{"formula": "low quartz (silica)", "xc": "r2SCAN", "remark": "doubtful: it includes the strain energy of another functional's geometry", "relative energy E_rel (reference: Ima2 structure) [meV/atom]": -15.67}